(010) PdNiSi2 surface [Pmn21], 16.1 Å film
functional: DFT-PBEsol
density of states N(E) averaged over approximately E_F ± 0.2 eV: 0.387 states/eV per atom

(10-10) CoNiSi4 surface [R-3m], 6.5 Å film
functional: DFT-PBE
density of states N(E) averaged over approximately E_F ± 0.2 eV: 0.515 states/eV per atom

rhodium silicide, film, in (010) orientation,, about 9 Å thick, with Ni for the outermost Rh
functional: DFT (LDA)
density of states N(E) averaged over approximately E_F ± 0.2 eV: 0.334 states/eV per atom

B1 cerium monosulfide
functional: DFT-r2SCAN
remark: doubtful
density of states N(E) averaged over approximately E_F ± 0.2 eV: 1.828 states/eV per atom

RbAu4In2 [I4/mcm], (101) surface, 15.1 Å film
functional: DFT-PBEsol
density of states N(E) averaged over approximately E_F ± 0.2 eV: 0.336 states/eV per atom

Ti2SiSn [Pmn21]
functional: DFT-PBE
remark: doubtful
density of states N(E) averaged over approximately E_F ± 0.2 eV: 0.402 states/eV per atom

Os [P63/mmc]
functional: DFT-PBE
density of states N(E) averaged over approximately E_F ± 0.2 eV: 0.586 states/eV per atom
mean Fermi speed: 8.041 10⁵ m/s

PdTa2S3Se3 [Cm], sheet, 1 layer
functional: vdW-DF2
density of states N(E) averaged over approximately E_F ± 0.2 eV: 0.113 states/eV per atom

NbMo2, film, in (10-10) orientation,, about 12 Å thick ({211} on the underlying cubic axes), with Re for the outermost Mo
functional: DFT (LDA)
remark: doubtful
density of states N(E) averaged over approximately E_F ± 0.2 eV: 0.798 states/eV per atom

Pt2GeSi [Pmc21]
functional: DFT (LDA)
density of states N(E) averaged over approximately E_F ± 0.2 eV: 0.235 states/eV per atom

LaY [R-3m]
functional: LDA (VWN)
density of states N(E) averaged over approximately E_F ± 0.2 eV: 1.310 states/eV per atom

(0001) silver surface [R-3m], 14.6 Å film
functional: DFT-PBEsol
density of states N(E) averaged over approximately E_F ± 0.2 eV: 0.305 states/eV per atom